PdIn4 in I41/a by PET-OMat-S (machine-learned potential) (remark: without LO-TO splitting) => top zone-centre optical mode 149 cm⁻¹